Computed values

- hydrolytic cleavage of the silicon–oxygen bond of the SiO2 model compound Si(OSiH3)(OH)F-OSiH3 facilitated by aqueous H3PO4, 3 further explicit waters, etchant at 1 mol/L, associative path: r2SCAN-D4/SMD//B3LYP-D4 (remark: this method missed its lab check) ΔG(TS3, H transfer) vs. separated reactants at 25 °C 41.5 kJ/mol
- aqueous-phase rupture of the Si–O linkage in Si(OSiH3)(OH)2-OH, a cluster mimicking SiO2, by a pair of HF molecules, 3 further explicit waters, etchant at 1 mol/L, its parts already together, associative path: DLPNO-CCSD(T)/CBS//B3LYP-D4 plus ωB97M-V/SMD solvation (remark: this method missed its lab check) G_rel of the 3rd TS (Si–O bond scission with H transfer, T = 25 °C, zero at isolated reactants) 32.1 kJ/mol, ΔG of the product complex vs. separated reactants (25 °C) -2.9 kJ/mol